First-principles data

Within r²SCAN, substitutional Si on the Ga site at the Ga-core 30° Shockley partial in cubic GaAs [F-43m] (Burgers vector 1/6⟨112⟩, line along ⟨110⟩, glide plane (111), core structure: glide set, with its core atoms paired along the line, one defect per 16.0 Å of line) is found to have a Si nearest-neighbour distance at the dislocation core (q = +1) of 2.36 Å, a net atomic charge of Si at the dislocation core from Löwdin population analysis, charge state +1 of 0.26 e, a separation between the most favourable binding site and the centre of the dislocation core in charge state +1 of 0.8 Å and a percentage excess in Voronoi volume, in the pristine core, at its preferred site in charge state +1 of -0.4 %.

Within r²SCAN, silicon occupying the carbon site at a single Shockley fault with (4,2) stacking on the (0001) plane of hexagonal SiC [P6_3mc] (6H polytype, Zhdanov numbers counted towards the Si face, charge 0) is found to have a nearest-neighbor distance of Si on the site nearest the fault plane of 2.148 Å, a nearest-neighbor distance of Si far from the fault of 2.148 Å and a relaxation volume far from the fault of 15.8 Å³.

Within GGA-PBEsol, silicon replacing molybdenum at the pure edge (1/2)⟨111⟩ dislocation in cubic Mo [Im-3m] (Burgers vector 1/2⟨111⟩, line along ⟨112⟩, glide plane (110), one defect per 7.7 Å of line) is found to have a Si nearest-neighbour distance in bulk of 2.71 Å and a q_Löwdin(Si), bulk of -0.33 e.

Within r²SCAN, Si_Ga at a c-type screw threading dislocation in hexagonal GaN [P6_3mc] (Burgers vector [0001], line along [0001], lowest core structure found, one defect per 10.4 Å of line) is found to have a Si nearest-neighbour distance at the dislocation core (q = +1) of 1.74 Å, a net atomic charge of Si at the dislocation core from Löwdin population analysis, charge state +1 of 1.46 e, a separation between the most favourable binding site and the centre of the dislocation core in charge state +1 of 4.0 Å and a percentage excess in Voronoi volume, in the pristine core, at its preferred site in charge state +1 of -3.5 %.